## ordered In0.5Ga0.5As, As primary knock-on atom (PKA), CuAu-ordered zinc blende, struck atom bonded to 2 Ga and 2 In, 144-atom supercell at 0 K, kick along [-1 0.25 0.08], 41° off the nearest bond, aimed 1.6 Å wide of the Ga atom 1.9 Å ahead, single trajectory following a 17.2 eV recoil
r²SCAN molecular dynamics results
potential energy increase ΔU with respect to the ideal lattice after 677.07 fs: 10.26 eV

## boron nitride (BN) in F-43m, B primary knock-on atom (PKA), primary knock-on atom with 4 bonds to N, given 27.1 eV of kinetic energy roughly 3° from [110], 38° from head-on with a bonded neighbor, aimed 0.1 Å wide of the B atom 2.5 Å ahead, one 184-atom simulation at 0 K
r2SCAN results
remark: not checked against measurements
trajectory maximum of E_pot − E_pot(perfect crystal): 22.25 eV

## hafnium dioxide (HfO2), O primary knock-on atom (PKA), baddeleyite structure, monoclinic angle β = 99°, a < b < c, 0 K, cell size 192 atoms, knock-on atom 3-coordinated by hafnium, initial kinetic energy 22.6 eV, directed about 3° from [010] and 40° from one of its outward bond vectors, recoil axis offset 1.2 Å from the oxygen atom 2.5 Å ahead, single simulation
HSE06 on r²SCAN geometries results
remark: not checked against measurements
trajectory maximum of E_pot − E_pot(perfect crystal): 15.42 eV

## aluminium antimonide (AlSb) in F-43m, Sb primary knock-on atom (PKA), 144-atom simulation box at 0 K, individual trajectory at recoil energy 24.8 eV, 4 bonded Al neighbours, impulse along [-0.08 -1 -0.75] at 33° to the direction towards one of them, Sb atom 4.3 Å forward along the recoil axis and 0.7 Å off it
r²SCAN molecular dynamics results
potential energy increase ΔU with respect to the ideal lattice after 75.66 fs: 11.34 eV
potential energy increase ΔU with respect to the ideal lattice after 116.01 fs: 15.50 eV
potential energy increase ΔU with respect to the ideal lattice after 173.01 fs: 17.73 eV
potential energy increase ΔU with respect to the ideal lattice after 255.8 fs: 18.74 eV
potential energy increase ΔU with respect to the ideal lattice after 382.16 fs: 15.53 eV
potential energy increase ΔU with respect to the ideal lattice after 575.26 fs: 13.35 eV

## Sb2Te3, recoiling Te atom, tetradymite structure, bonded to 3 Sb, 140-atom cell at 0 K, at r2SCAN+rVV10's lattice, kicked along [0.68 -1 0.32 0.05], 28° from pointing at a bonded neighbour, on a line that passes 1.2 Å from the Te atom 4.1 Å ahead, one trajectory after a recoil of 18.8 eV
r²SCAN molecular dynamics results
potential energy increase ΔU with respect to the ideal lattice after 7.22 fs: 0.34 eV
potential energy increase ΔU with respect to the ideal lattice after 11.5 fs: 1.05 eV
potential energy increase ΔU with respect to the ideal lattice after 15.88 fs: 2.36 eV
potential energy increase ΔU with respect to the ideal lattice after 22.91 fs: 5.43 eV
potential energy increase ΔU with respect to the ideal lattice after 37.41 fs: 5.57 eV
potential energy increase ΔU with respect to the ideal lattice after 54.47 fs: 6.44 eV